Computed values

With a mean-field microkinetic model on RPBE//rev-vdW-DF2 (worse than guessing on published processes), we obtain for thermal atomic layer deposition of Ni2Al3 from Ni(CO)4, followed by Al(CH3)2Cl and then H2, on the Al-terminated Ni2Al3(10-11) surface (doses: 10 Pa for 2 s then 100 Pa for 10 s then 100 Pa for 10 s, with 5 s purges) (remark: this model missed its lab check; growth from the precursor alone may be false; the model has no sink for the precursor's carbon, so any that stays limits growth; no growth of Ni2Al3, with solid C favoured; that may be false, as this functional puts deposition too far uphill) a net Al deposition per ALD cycle at 100 °C of -0.0066 atoms/nm², a net Ni deposition per ALD cycle at 100 °C of 0.00 atoms/nm², a net Al deposition per ALD cycle at 200 °C of 0.00 atoms/nm² and a net Ni deposition per ALD cycle at 200 °C of 0.00 atoms/nm².